Computed values

r²SCAN gives a (101̄0) slab of C14 Laves phase TaCo₂ (terminated by Ta₂Co over 2 Co) an outward shift δz of outer Ta atoms with respect to mid-slab of -0.17 Å and an outward shift δz of outer Co atoms with respect to mid-slab of 0.01 Å. r²SCAN predicts that a (110) slab of monoclinic gadolinium titanium oxide (Gd₂Ti₂O₇) in C2/m (terminated by O over O and Gd) has an outward shift δz of outer O atoms with respect to mid-slab of -0.01 Å.